DFT results

With r2SCAN+rVV10, we obtain for a bilayer of ZrSSe (S-Zr-Se from the bottom) on ZrSSe (Se-Zr-S from the bottom) with its upper layer shifted 1/6 of the cell's long diagonal from AcB BaC stacking (sites lettered from the bottom, anions in capitals, AcB CbA is at 1/3) (remark: not checked against measurements) an energy relative to AcB CbA stacking of 29.77 meV per unit cell and an interlayer spacing d (between the facing atomic planes) of 3.360 angstrom.